formula & case & functional & remark & energy barrier for interstitial boron migration parallel to [-101] [eV] & energy barrier for interstitial boron migration parallel to [1-21] [eV] \\
\hline
in-plane B diffusion at the Cu(111)/TiN(111) coincidence interface (N-terminated TiN) & 4:3 heterointerface supercell, azimuthal angle 30°, misfit strain of -2.4% and -2.4% accommodated in TiN & r2SCAN meta-GGA & this method missed its lab check; an idealized interface & 1.00 & 1.00 \\